Simulation summary

SrGaSnH (space group P3m1)
functional: LAK
calculated min. direct gap: 0.831 eV